crystal & method & D(E) averaged from about 0.2 eV below to about 0.2 eV above E_F [states/eV per atom] & average electron speed at the Fermi level [10⁵ m/s] \\
\hline
ω-titanium & LDA & 0.992 & 2.322 \\